a Si dangling bond (backed by three Si) with P in place of the Si near the interface of HfO2 on Si(001), 0.6 Å into the Si from interface 1, the upper (001) face of Si against HfO2; DFT-HSE06 (remark: one site in one model; shallow levels aren't counted); thermodynamically stable charge state across the entire band gap of Si 0.00 e
Si4O5N2 on Si(001), Si dangling bond (backed by three Si, a centre of the Pb family) with P in place of the Si near the interface, 0.9 Å into the Si from interface 1; DFT-r2SCAN (remark: one site in one model; shallow levels aren't counted); thermodynamically stable charge state across the entire band gap of Si 0.00 e
near-interface V_O at Si(001)/SiO2, interface model 2, d = 0.8 Å into Si from interface 1, 2 bonded Si neighbours; DFT-HSE06 (remark: one site in one model; shallow levels aren't counted); thermodynamically stable charge state across the entire band gap of Si 0.00 e
twofold-coordinated N with a dangling bond (bonded to two Si) near the Si2N2O/Si(001) interface, 4.7 Å from interface 2 on the amorphous Si2N2O side; HISS (remark: one site in one model; shallow levels aren't counted); thermodynamically stable charge state across the entire band gap of Si -1 e